Simulation summary

formula	system	functional	remark	result
[Ag(CH2N5)(H2O)](aq) + CH2N5⁻(aq) ⇌ [Ag(CH2N5)2]⁻(aq) + H2O	ligand, in any protonation state: 5-aminotetrazolate	r2SCAN-D4/SMD//B3LYP-D4 with no outer waters	the same calculation in ωB97M-V/SMD missed its lab check; the method's mean absolute error on like measurements is 10.1 log units	log10 of the binding constant at 25 °C 8.3
reaction [HfF3(H2O)5]⁺ + F⁻ ⇌ [HfF4(H2O)4] + H2O in aqueous solution	-	PBE0-D3(BJ)/SMD//B3LYP-D4 with no outer waters	the same calculation in ωB97M-V/SMD missed its lab check; the method's mean absolute error on like measurements is 10.0 log units; a structure keeps a stray imaginary mode	log10 of the binding constant at 25 °C 19.4
the aqueous equilibrium [Sc(H2O)7]³⁺ + Cl⁻ ⇌ [ScCl(H2O)5]²⁺ + 2 H2O	-	PBE0-D3(BJ)/SMD//B3LYP-D4 with no outer waters	the same calculation in ωB97M-V/SMD missed its lab check; the method's mean absolute error on like measurements is 10.0 log units	log10 of the binding constant at 25 °C 11.4
the aqueous equilibrium [Ru(C2H4NO2)2(H2O)2]⁺ + C2H4NO2⁻ ⇌ [Ru(C2H4NO2)3] + 2 H2O	ligand, in any protonation state: glycinate	ωB97M-V/SMD//B3LYP-D4 with no outer waters	this method missed its lab check; the method's mean absolute error on like measurements is 9.3 log units	log10 of the binding constant at 25 °C 19.2; standard Gibbs energy of reaction at 25 °C -109.6 kJ/mol